1. amorphous SiO2 with 4.1×10¹⁴ OH/cm², reaction OH* + Hthd → thd* + H2O (Hthd = 2,2,6,6-tetramethyl-3,5-heptanedione (enol)), 1.45 nm² supercell, gas pressure 10 Pa: transition-state theory on ωB97M-V//r²SCAN+rVV10 (remark: r2SCAN+rVV10 missed its lab check on sticking probabilities; one patch of a glass that a learned potential made; the slab has a lower form) Arrhenius parameter Ea for the rate constant from the adsorbed state at 250 °C 1.25 eV, log10 of the rate constant from the adsorbed state in s⁻¹ at 250 °C -0.1, common logarithm of the rate coefficient for the reverse process (per second) at 250 °C 5.4, log10 of the reaction probability per impingement at T = 250 °C -7.0
2. amorphous HfO2 with 6.7 OH per nm², reaction O-H* + Ru(EtCp)2 → O-Ru(EtCp)* + EtCpH (Ru(EtCp)2 = bis(ethylcyclopentadienyl)ruthenium) at a full inhibitor layer of butylphosphonic acid (bound by BuPO3H2 + OH* → PC4H10O3* + H2O; 3.3 per nm²), less one molecule per cell,, 1.19 nm² cell, gas at 10 Pa: transition-state theory on HSE06-D3(BJ)//r²SCAN+rVV10 (remark: not checked against measurements; an unconfirmed saddle; one patch of a glass that a learned potential made; with estimated vibrations) Arrhenius parameter Ea for the rate constant from the adsorbed state at 250 °C 2.31 eV, log10 of the rate constant from the adsorbed state in s⁻¹ at 250 °C -10.0, common logarithm of the rate coefficient for the reverse process (per second) at 250 °C 11.4, log10 of the reaction probability per impingement at T = 250 °C -15.1
3. amorphous Al2O3 with 7.2×10¹⁴ OH/cm², reaction O-H* + Hf(NMe2)4 → O-Hf(NMe2)3* + HNMe2 (Hf(NMe2)4 = tetrakis(dimethylamido)hafnium) at a full inhibitor layer of acetic acid (bound by AcOH + OH* → C2H3O2* + H2O; 5.4 per nm²), 1.11 nm² supercell, gas pressure 10 Pa: transition-state theory on rev-vdW-DF2//r²SCAN+rVV10 (remark: not checked against measurements; one patch of a glass that a learned potential made; the reference layer relaxed to a lower form; the slab has a lower form; with estimated vibrations) Arrhenius parameter Ea for the rate constant from the adsorbed state at 250 °C 2.11 eV, log10 of the rate constant from the adsorbed state in s⁻¹ at 250 °C -7.2, log10 of the reaction probability per impingement at T = 250 °C -22.8
4. amorphous Si3N4 surface with 4.3 NH2 nm⁻² and 4.3 NH nm⁻², reaction C2F3O2* + H2O → CF3COOH + OH* at a full inhibitor layer of CF3COOH (bound by CF3COOH + NH2* → C2O2F3* + NH3; 3.4 per nm²), 1.16 nm² supercell, gas pressure 10 Pa: transition-state theory on HSE06-D3(BJ)//r²SCAN+rVV10 (remark: r2SCAN+rVV10 missed its lab check on layers' densities and losses; a higher saddle may lie on the way; its edge-sharing tetrahedra may be unusually reactive; one patch of a glass that a learned potential made; the slab has a lower form) Arrhenius parameter Ea for the rate constant from the adsorbed state at 250 °C 0.80 eV, log10 of the rate constant from the adsorbed state in s⁻¹ at 250 °C 3.1, common logarithm of the rate coefficient for the reverse process (per second) at 250 °C 1.3, log10 of the reaction probability per impingement at T = 250 °C -7.6
5. clean TiN(100) surface, reaction [C4H10O3P]* + Ru(PhEt)(Et-chd) → [C4H10O3P]Ru(PhEt)* + Et-chd (Ru(PhEt)(Et-chd) = (1-ethyl-1,4-cyclohexadiene)(ethylbenzene)ruthenium) at a full inhibitor layer of butylphosphonic acid (bound by BuPO3H2 → PC4H10O3* + ½ H2; 5.6 per nm²), less one molecule per cell,, 1.78 nm² supercell, gas pressure 10 Pa: transition-state theory on optB88-vdW//r²SCAN+rVV10 (remark: not checked against measurements; from a constrained structure, not a true saddle; its electronic state is in doubt; with estimated vibrations) Arrhenius parameter Ea for the rate constant from the adsorbed state at 250 °C 5.67 eV, log10 of the rate constant from the adsorbed state in s⁻¹ at 250 °C -40.7
6. bare (0001) face of ruthenium, reaction Hf(MeCp)2Me(OMe) → C14H19HfO* + H* (by C-H scission; Hf(MeCp)2Me(OMe) = methoxo(methyl)bis(methylcyclopentadienyl)hafnium) at a full inhibitor layer of aniline (bound by aniline → C6H6N* + ½ H2; 1.9 per nm²), 1.57 nm² supercell, gas pressure 10 Pa: transition-state theory on optB88-vdW//r²SCAN+rVV10 (remark: not checked against measurements; with estimated vibrations) Arrhenius parameter Ea for the rate constant from the adsorbed state at 250 °C 0.57 eV, log10 of the rate constant from the adsorbed state in s⁻¹ at 250 °C 5.0, common logarithm of the rate coefficient for the reverse process (per second) at 250 °C 6.0, log10 of the reaction probability per impingement at T = 250 °C -3.3
7. bare (110) face of tungsten, reaction Hf(NMe2)4 → C8H23HfN4* + H* (by C-H scission; Hf(NMe2)4 = tetrakis(dimethylamido)hafnium) at a full inhibitor layer of butanoic acid (bound by nPrCOOH → C4H7O* + O* + ½ H2; 4.0 per nm²), less one molecule per cell,, 1.48 nm² supercell, gas pressure 10 Pa: transition-state theory on r²SCAN+rVV10 (remark: not checked against measurements; with estimated vibrations) Arrhenius parameter Ea for the rate constant from the adsorbed state at 250 °C 0.23 eV, log10 of the forward prefactor in s⁻¹ at 250 °C, with the adsorbed state as the initial state 8.5, log10 of the rate constant from the adsorbed state in s⁻¹ at 250 °C 6.3, common logarithm of the rate coefficient for the reverse process (per second) at 250 °C 3.9, log10 of the reaction probability per impingement at T = 250 °C -2.0
8. bare Mo(110), reaction Mo(CO)6 → Mo(CO)5* + CO* at a full inhibitor layer of hexafluoroacetylacetone (enol) (bound by Hhfac → C5HO2F6* + ½ H2; 2.6 per nm²), less one molecule per cell,, 1.54 nm² cell, gas at 10 Pa: transition-state theory on rev-vdW-DF2//r²SCAN+rVV10 (remark: not checked against measurements; from a constrained structure, not a true saddle; the top may be a constrained point on the way into the layer; with estimated vibrations) Arrhenius parameter Ea for the rate constant from the adsorbed state at 250 °C 0.56 eV, log10 of the rate constant from the adsorbed state in s⁻¹ at 250 °C 8.0, common logarithm of the rate coefficient for the reverse process (per second) at 250 °C -13.4, log10 of the reaction probability per impingement at T = 250 °C -3.5